DFT results

TaGe2 (P6222) by PBEsol+SOC -> average DOS within approximately ±0.2 eV of the Fermi level 0.370 states/eV per atom
calcium platinum gold phosphide (Ca2PtAuP2) (No. 187) by LAK -> average DOS within approximately ±0.2 eV of the Fermi level 0.224 states/eV per atom
AuCu2SbS4 (I-42m) by PBEsol+D3 -> average DOS within approximately ±0.2 eV of the Fermi level 0.155 states/eV per atom
intermetallic Lu2PdAg (No. 123), under uniaxial strain of +1% in the [110] direction by r2SCAN meta-GGA (remark: doubtful) -> average DOS within approximately ±0.2 eV of the Fermi level 0.535 states/eV per atom, Fermi velocity averaged over the Fermi surface 7.011 10⁵ m/s
ruthenium platinum phosphide (RuPtP) (No. 216) by HSE06 hybrid DFT -> average DOS within approximately ±0.2 eV of the Fermi level 0.261 states/eV per atom, Fermi velocity averaged over the Fermi surface 10.91 10⁵ m/s
intermetallic W3Nb (No. 40) by optB88-vdW (remark: doubtful) -> average DOS within approximately ±0.2 eV of the Fermi level 0.701 states/eV per atom
PtPdTe3S (No. 156) by v2-sregTM -> average DOS within approximately ±0.2 eV of the Fermi level 0.496 states/eV per atom
intermetallic NiAu2CuSn2 (No. 71), at 8 gigapascals by DFT-LDA -> average DOS within approximately ±0.2 eV of the Fermi level 0.399 states/eV per atom
Nb2Ru2CN (No. 44) by HSE12s+SOC -> average DOS within approximately ±0.2 eV of the Fermi level 0.649 states/eV per atom
tin titanium telluride (Sn2TiTe6) (No. 148) by r2SCAN+rVV10 -> average DOS within approximately ±0.2 eV of the Fermi level 0.678 states/eV per atom
intermetallic HfIrRh2 (No. 123) by rSCAN (remark: doubtful: the average over energy may be far from the value at the Fermi level itself, and can even change the other way) -> average DOS within approximately ±0.2 eV of the Fermi level 0.794 states/eV per atom
zirconium titanium selenide (Zr2TiSe6) (No. 12) by DFT-LDA -> average DOS within approximately ±0.2 eV of the Fermi level 0.170 states/eV per atom